First-principles data

gaseous AuH, name: gold monohydride; ωB97M-V without VV10//ωB97X-D3(BJ); molecular dipole moment: 1.76 D
Cu(C₂H₄N₄)(OH)(H₂O)₃⁺ (aq), square pyramidal, doublet, ligand bound by 1 ring N, protonated at ring N; ligand, in any protonation state: 3-amino-1,2,4-triazole; ωB97M-V/SMD//B3LYP-D4 with no outer waters; IAO charge on Cu: 1.40 e; intrinsic atomic orbital charge on the 3-amino-1,2,4-triazole ligand: 0.17 e; average intrinsic atomic orbital (IAO) charge per coordinated water molecule: 0.05 e; IAO fragment charge of the hydroxido ligand: -0.72 e; IAO charge on the most positive H: 0.436 e; N_α − N_β on Cu: 0.73
the second intermediate in the aqueous cleavage of the Si-N bond of Si(NH2)2-NH in the ring Si(NH2)2NH(SiH2NH)2 (a cluster model of silicon nitride) by HF with H3O⁺, 3 further explicit waters, etchant at 1 mol/L, its parts already together, associative path; at this point: adduct; ωB97M-V/SMD//B3LYP-D4; Wiberg bond index (WBI) for the Si-N bond to the departing group: 0.66; net atomic charge of the silicon centre from intrinsic atomic orbitals: 1.76 e; IAO charge on the leaving N: -1.20 e
the aqueous cleavage of the Si-C bond of SiF3-CH(SiH3)2 (a cluster model of SiC or SiCO) by HF2⁻, 3 further explicit waters, etchant at 1 mol/L, associative path; ωB97M-V/SMD//B3LYP-D4 (remark: this method missed its lab check); ΔE_elec of the reactant complex vs. separated reactants: -32.1 kJ mol⁻¹; electronic energy change from the separated reactants to the first transition state (forming the Si-F bond): -36.0 kJ mol⁻¹; electronic energy ΔE of the first intermediate (an adduct) with the separated reactants as zero: -77.0 kJ mol⁻¹; electronic energy of the second transition state relative to the separated reactants (Si-F forms and H transfer): -56.2 kJ/mol; ΔE_el(separated reactants → adduct IM2): -77.5 kJ mol⁻¹; electronic energy of the third transition state relative to the separated reactants (Si-C breaks and 3 H transfers): 25.2 kJ/mol
Br atom transfer from adsorbed AlBr₂Cl to the Al-terminated Al₃Ti(110) surface, leaving AlBrCl*; optB88-vdW//rev-vdW-DF2 (remark: this method puts whole depositions too far uphill); energy of reaction with all species adsorbed separately: 0.12 eV
2H-MoS₂ (space group P63/mmc) doped with 2.3×10²¹ cm⁻³ vanadium occupying 12.5% of the molybdenum sites, layered bulk crystal, periodic neutral dopants, pristine r2SCAN+rVV10 cell, no SOC; LAK on r2SCAN+rVV10 geometries (remark: not checked against measurements); mean energy of the V d level in the conduction band relative to the VBM: 1.67 eV; onset of the V d band within the conduction band, measured from the valence band top: 1.00 eV; V d-level top in the CB (relative to VBM): 2.30 eV; degree of filling of the V d-derived band lying in the conduction band: 0.0 %; V contribution to the V d-derived level in the conduction band: 39 %
substrate-free ZrO₂ film 6 cation layers thick, cut parallel to the (100) plane of the monoclinic P21/c crystal, 1 O replaced by 2 F apiece on each surface per 28 Å² cell; r2SCAN+rVV10 (remark: not checked against measurements); σ_surf along the 5.23 Å cell vector (tension-positive convention): 0.64 N/m; τ_⊥ (surface stress normal to the 5.23 Å cell edge, tension positive): 0.55 N/m; unsigned shear surface stress along the cell's 5.23 Å side: 0.22 N/m
gaseous ReOCl2, name: dichlorooxorhenium; ωB97M-V//ωB97X-D3(BJ) (remark: not checked against measurements); vertical ionization energy: 9.24 eV; VEA: 1.81 eV; adiabatic electron affinity (EA_a): 1.97 eV; anion vertical electron detachment energy (VEDE): 2.08 eV
H₃PO₄-mediated Ge–O bond scission in the GeO₂ model cluster GeCl₃-OGeH₃ in water, plus 3 explicit H2O, etchant conc. 1 M, proceeding associatively; PBE0-D3(BJ)/SMD//B3LYP-D4 (remark: this method missed its lab check); free energy of the product complex with respect to the isolated reactants at 25 °C: 27.6 kJ mol⁻¹
non-crystalline InGaZnO₄ formed by cooling at 3 kelvin per picosecond, O atom (bonded to 2 Ga and 2 Zn; 3.95 Å from the defect) at interstitial H (charge -1; as H on metal; nearest metals Zn at 1.7 Å, Ga at 1.8 Å, Ga at 3.0 Å, Zn at 3.3 Å and Ga at 3.3 Å); LAK on r2SCAN geometries (remark: such values missed their lab check; a learned potential made the glass; usually not the lowest form at this charge; includes a lasting rearrangement of the glass); nuclear quadrupole coupling constant C_Q of ¹⁷O: 4.30 MHz
initially bare Pt(111), after adsorbing 11.2 Cl per nm², reaction HCl(g) → Cl(surface) + 1/2 H2(g), 0.80 nm² cell; RPBE//r2SCAN+rVV10 (remark: r2SCAN+rVV10 missed its lab check; a rebuilt layer, which a real surface needn't reach; r2SCAN+rVV10's magnetism here may be an artefact); avg. reaction energy, zero to current coverage: 0.23 eV
Au adatom defect in free-standing monolayer WSe₂ (2H phase); r2SCAN+rVV10 (remark: such values missed their lab check); (+1/0) donor level above the valence band: 0.00 eV; (+1/0) donor level below the conduction band: 1.71 eV; position of the +1/0 defect transition level relative to E_vac: -5.35 eV; (0/−1) acceptor level above the valence band: 1.38 eV; (0/−1) acceptor level below the conduction band: 0.32 eV; position of the 0/-1 defect transition level relative to E_vac: -3.96 eV
subsurface interstitial H under the Al-terminated RuAl(100) surface, 1.4 H atoms/nm², most stable site up to 2.15 Å deep; BEEF-vdW on rescaled rev-vdW-DF2 geometries (remark: the same calculation in rev-vdW-DF2 missed its lab check on pure metals; has an imaginary mode, so a lower structure may lie near); absorption energy of H relative to ½ H₂(g) (negative = exothermic): 0.67 eV; energy relative to the H adatom: 0.90 eV
amorphous 1:4:1 indium-gallium-zinc oxide, Ga atom (neighbours O at 1.89, 1.89, 1.92, 2.01 and 2.02 Å; H at 2.14 Å; nearest metal Ga at 2.91 Å; 2.14 Å from the defect) at interstitial H (charge 0; as H on metal; nearest metals Zn at 2.0 Å, Ga at 2.1 Å, Ga at 2.6 Å, Ga at 2.9 Å and Ga at 3.2 Å); LAK on r2SCAN geometries (remark: a learned potential made the glass; the isotropic part lacks core polarization; this form is never the stable one in HSE06); isotropic average Tr(A)/3 of the ⁶⁹Ga hyperfine tensor: -95.0 MHz; ⁶⁹Ga principal hyperfine coupling (smallest in magnitude): -89.0 MHz; ⁶⁹Ga hyperfine tensor eigenvalue of second-largest magnitude: -98.0 MHz; ⁶⁹Ga hyperfine coupling A_zz (largest-magnitude principal value): -99.0 MHz
gas-phase reaction e + SF₅Cl → SF₄Cl + F⁺ + 2e; B2GP-PLYP-D3(BJ)//ωB97X-D3(BJ) (remark: not checked against measurements); thermochemical threshold at 0 K: 21.17 eV
amorphous In-Zn oxide (In:Zn = 1:3), Zn atom (bonded to 5 O; to 4 O without the defect; 3.38 Å from the defect) at an O vacancy (charge +2; the missing O was bonded to 1 In and 3 Zn; nearest metals Zn at 2.0 Å, Zn at 2.3 Å, In at 2.6 Å, Zn at 2.7 Å and Zn at 3.3 Å); DFT (r2SCAN) (remark: not checked against measurements; a learned potential made the glass; without the cell's charged background, about 0.2 eV higher per unit of positive charge; with the core hole its sign may differ); ΔE_B(Zn 1s, initial state) with respect to the pristine-film Zn average: -0.36 eV; Zn 1s binding energy shift in the initial-state approximation, relative to the same atom without the defect: -0.13 eV
beta-Si₃N₄, C_{N} center, energetically preferred configuration in each charge state; DFT (r2SCAN) (remark: not checked against measurements); lowest eigenvalue of the elastic dipole tensor in charge state +1, with the Fermi level at the VBM (positive for lattice expansion): -12.7 eV; intermediate principal component of the defect elastic dipole in charge state +1, Fermi energy at the valence-band maximum, positive for a defect that expands the host: 9.5 eV; maximum principal elastic dipole, charge +1, E_F − E_VBM = 0 (positive for expansion): 9.5 eV
gas-phase dissociation Ta(NEt)H3⁺ → Ta(NEt)H2⁺ + H; ωB97M-V//ωB97X-D3(BJ) (remark: not checked against measurements); dissociation energy at 0 K: 1.24 eV
monoclinic ZrHfO₄ (space group Pc), nearest-neighbor C_{O}–Al_{Hf} pair, alloy with ordered site occupancies, energetically preferred defect structure taken separately for each charge; DFT (r2SCAN) (remark: the pair may not be bound; its two charges lie on unlike sites or axes; not checked against measurements); (0/−3) transition level above the valence band: 2.76 eV; rate of change with pressure of E_T − E_V for the (0/-3) level: 6 meV/GPa; pressure coefficient of the (0/-3) transition level relative to the conduction band, as depth below the CBM: 7 meV/GPa
Ni2Si (space group Pnma), C migration by the interstitial mechanism; PBEsol on rescaled r2SCAN geometries (remark: not checked against measurements); migration energy E_m along [010] excluding zero-point energy: 0.85 eV; migration energy E_m along [010] including r2SCAN ZPE: 0.81 eV
gas-phase reaction BF3(thf) → BF3 + THF, thf: tetrahydrofuran; a collision-limit estimate on PBE0-D3(BJ) (remark: not checked against measurements); log10 of the upper-bound first-order rate constant (s⁻¹) in the high-pressure limit at 200 °C: 11.2; log10 of the upper-bound first-order rate constant (s⁻¹) in the high-pressure limit at 300 °C: 12.4
bromellite (BeO), P_{Be} center, +3 charge state, excluding phonon scattering by free carriers, isotropic average; HSE06 (partly with r2SCAN force constants) + T-matrix and Boltzmann transport (remark: the same calculation in r2SCAN missed its lab check on dopants that give free carriers; the defect's scattering is probably a little low; from a small supercell, whose images affect the defect strongly; the force constants are rough); κ_lat(300 K) at a defect concentration of 1×10¹⁷ cm⁻³: 381 W/(m·K); lattice component of the thermal conductivity at 300 K with 1 × 10¹⁸ defects per cm³: 373 W/(m·K); lattice heat conductivity for 1 × 10¹⁹ defects per cubic centimeter at 300 K: 310 W/(m·K); phononic thermal conductivity at 300 K with 1 × 10²⁰ defects per cubic centimeter: 149 W/(m·K); lattice thermal conductivity (LTC) with 1 × 10^21 defects/cm^3 at T = 300 K: 54.5 W/(m·K)
the reaction RhO(acac)* → Rh(acac)* + O* on Rh(111), acac: acetylacetonate; rev-vdW-DF2 (remark: this method puts whole depositions too far uphill); energy of reaction with all species adsorbed separately: 0.29 eV
clean tungsten (110) surface, (cyclopentadienyl)trimethoxohafnium adsorbed on a full inhibitor layer of (dimethylamino)trimethylsilane (bound by SiMe3(NMe2) → SiC5H14N* + ½ H2; 2.0 per nm²), in-plane cell area 1.48 nm²; r2SCAN+rVV10; nearest-neighbor distance from the molecule's Hf to inhibitor H: 3.12 Å; Δz of the precursor's Hf from the undisturbed layer's top heavy atom, positive above it: 1.5 Å; net Bader charge of the adsorbed molecule: -0.02 e